{"compound": "GdSn2NbV8O28", "space_group": "P-1", "method": "r²SCAN", "remark": "the magnetic order is undecided", "net spin moment [Bohr magnetons per atom]": 0.17}
{"compound": "Fe3CoGa intermetallic", "space_group": "Cm", "method": "r²SCAN", "maximum on-site magnetic moment [μB]": 2.92, "magnetization [T]": 1.86, "absolute spin polarisation at the Fermi level [%]": 26, "energy gain of the FM state over the most stable alternative spin configuration [meV per magnetic atom]": 57}